Calculated properties

- titanium iron rhodium germanide (TiFeRhGe) [F-43m], on the lattice of MnFeRhGe: DFT (r2SCAN) net magnetic moment 0.25 μB/atom